According to HSE06+D3, rhombohedral ordered HgTe₀.₈Se₀.₂ [R3m, #160] has a theoretical energy band gap of 0.00 eV. Measurements on Sn3O4 (phase not stated) find an optical gap of 2.73 eV (microwave-hydrothermal flower-like microspheres). At the HSE06 level, tetragonal Sn₃O₄ [P4₂/mbc, #135] shows a theoretical energy band gap of 2.36 eV.